We ran r²SCAN on tetragonal Ir5Zr2MgB2 (P4/mbm, no. 127) and found that its ε1 at 633 nm is 13 and its imaginary permittivity ε″ at 633 nm is 25.
We ran r²SCAN on tetragonal Ru4CoSc5 (P4/mmm, no. 123) and found that its ε1 at 633 nm is 3.8 and its imaginary permittivity ε″ at 633 nm is 9.2.
We ran r2SCAN+rVV10 on monoclinic Lu2YbPo4 (P2/m, no. 10) and found that its ε1 at 633 nm is 12 and its imaginary permittivity ε″ at 633 nm is 1.1.
When monoclinic Al2Ni4Sr3 (C2/m, no. 12) is calculated with r²SCAN, the ε1 at 633 nm is -3.9 and the imaginary permittivity ε″ at 633 nm is 12.
When Sr3Pd7Ga2 (R-3m) is calculated with r²SCAN, the ε1 at 633 nm is -2.4 and the imaginary permittivity ε″ at 633 nm is 19.
We ran r²SCAN on orthorhombic RhFe3 (Immm, no. 71) and found that its ε1 at 633 nm is -1.3 and its imaginary permittivity ε″ at 633 nm is 22.
When orthorhombic Ru2NiTa3 (Cmmm, no. 65) is calculated with r²SCAN, the ε1 at 633 nm is 6.7 and the imaginary permittivity ε″ at 633 nm is 24.
We ran r²SCAN on orthorhombic InIr3Ba3 (Cmcm, no. 63) and found that its ε1 at 633 nm is 4.5 and its imaginary permittivity ε″ at 633 nm is 15.
We ran r²SCAN on YPt2GeSi (P4/nmm) and found that its ε1 at 633 nm is -1.6 and its imaginary permittivity ε″ at 633 nm is 11.
When tetragonal Ni2SrAsP (I4mm, no. 107) is calculated with r²SCAN, the ε1 at 633 nm is -1.5 and the imaginary permittivity ε″ at 633 nm is 6.2.
When tetragonal Ba2Zn4Ge3Bi (P-4m2, no. 115) is calculated with r²SCAN, the ε1 at 633 nm is 9.2 and the imaginary permittivity ε″ at 633 nm is 21.
We ran r²SCAN on tetragonal Zn2Ir2BaB (P4/mmm, no. 123) and found that its ε1 at 633 nm is 6.8 and its imaginary permittivity ε″ at 633 nm is 13.
We ran r²SCAN on AgTi3Se6 (R-3) and found that its ε1 at 633 nm is 4.1 and its imaginary permittivity ε″ at 633 nm is 8.6.
We ran r²SCAN on La8PdAl2 (C2/m) and found that its ε1 at 633 nm is -8.7 and its imaginary permittivity ε″ at 633 nm is 25.
We ran r²SCAN on orthorhombic ZnAu2Ag (Immm, no. 71) and found that its ε1 at 633 nm is -16 and its imaginary permittivity ε″ at 633 nm is 7.6.
When La6Ge2PTe3 (C2/m) is calculated with r2SCAN+rVV10, the ε1 at 633 nm is 6.6 and the imaginary permittivity ε″ at 633 nm is 5.9.